Task: estimate the r²SCAN result for Mn₃Al₂Ge [Cmmm].
Answer: volume 13.9 Å³/atom

Q: What does PBEsol give for the (210) surface of YRhO3 [Pnma]?
A: The surface energy is 1.87 J/m2.